Compound	Symmetry	Method	Remark	Compression modulus [GPa]	observed
SrPdGa2Si	No. 5	GGA-PBEsol	-	82	-
Pt2Ag3	No. 84	EAM (force field)	-	133	-
LaIrAs2	No. 166	PET-OMat-S (machine-learned potential)	-	115	-
TiV2NiSi2	No. 166	GGA-PBEsol	-	144	-
Fe2CoPt3	P4/mmm	EAM (force field)	-	220	-
Ag2Au7Cu	No. 6	EAM (force field)	-	153	-
Pd5CuIn4	No. 123	GGA-PBEsol	-	146	-
SrZn2F6	No. 162	SevenNet-0 (machine-learned potential)	-	71	-
H2HgNBr	Pmma	r2SCAN+D3(BJ)	-	32	-
Sc4SnSbTe2	No. 10	PET-OMAD-S (machine-learned potential)	-	68	-
Nb3Ir4Zn	No. 123	GGA-PBEsol	-	263	-
NbSn3S8	No. 12	rVV10	-	37	-
Zr2RuGa3	No. 194	PET-OMat-S (machine-learned potential)	-	134	-
RuCo2NiRh2Al6	No. 25	r2SCAN meta-GGA	-	202	-
KTaO3	Pm-3m	SevenNet-l3i5+D3(BJ) (machine-learned potential)	-	190	bulk modulus = 230 GPa
LaScPt2O8	P-1	SevenNet-l3i5 (machine-learned potential)	doubtful: it relaxed to a cell whose proportions differ from the given one's by over 8%	77	-
HgMoNiIr	No. 139	GGA-PBEsol	-	209	-
TaRhCoZn	I-4m2	PET-OMat-S (machine-learned potential)	-	208	-
Ti3Co3RuAl	No. 20	GGA-PBEsol	-	186	-
TiNbCN	No. 109	SevenNet-0 (machine-learned potential)	-	276	-
Pd2Au5Ag2	No. 12	EAM (force field)	-	161	-
Nb4CoIr3Pb4	No. 215	SevenNet-0 (machine-learned potential)	-	140	-
Ca4Pt3	No. 166	MACE-MPA-0 (machine-learned potential)	-	57	-
NbPtCu	No. 187	GGA-PBEsol	-	232	-
La2CuSi	R3m	PET-OMAD-S (machine-learned potential)	doubtful: it relaxed to a cell whose proportions differ from the given one's by over 8%	61	-
ScAlCl6	R3	DFT-LDA	-	24	-
Sc2GaF9	P-3m1	PET-MAD-S 1.6 (machine-learned potential)	-	102	-
Mg15Rh3CuHg2	No. 12	PET-OMAD-S (machine-learned potential)	-	55	-
Mg3HgTe3Se	R3m	HSE06 hybrid DFT	-	39	-
Ba2ZrMnO6	Fm-3m	HSE06 hybrid DFT	not the ground state	175	-
Ta2V2Si4As3P	No. 107	SevenNet-0 (machine-learned potential)	-	140	-
Ta5W3	No. 229	r2SCAN meta-GGA	-	244	-